Simulation summary

intermetallic MoPt2 in Cmcm, W_Mo, 1 out of 12 / DFT (r2SCAN) / average DOS within approximately ±0.4 eV of the Fermi level: 0.539 states/eV per atom